Formula, Space group, Case, observed, Theory, Remark, Result
ordered Ge0.25Si0.75O2, "C2/m, No. 12", -, -, HSE06@PBE, -, calculated largest spacing between adjacent energy levels near the Fermi level 5.920 eV; calculated HOMO-LUMO energy gap ΔE_HL 5.920 eV
C14 ZrMn2, "P63/mmc, No. 194", -, "a = 5.026, c = 8.258 Å (C14)", DFT-PBEsol, -, a 4.859 Å; lattice parameter c 8.094 Å; crystallographic density D_x 8.072 g/cm3; mean distance to the closest neighbouring atom 2.556 Å; separation of the closest pair of atoms 2.385 Å
BaCdPF, P4/nmm, "neutral Ba vacancy, 32-atom cell, from the pure elements", -, DFT-PBEsol, doubtful, defect formation enthalpy ΔH_f 5.62 eV
(11-20)-oriented As1 Eu1 I1 Sr1 surface, "R3m, No. 160", 4.5 Å slab, -, DFT-PBEsol, -, E_vac − E_CBM 2.34 eV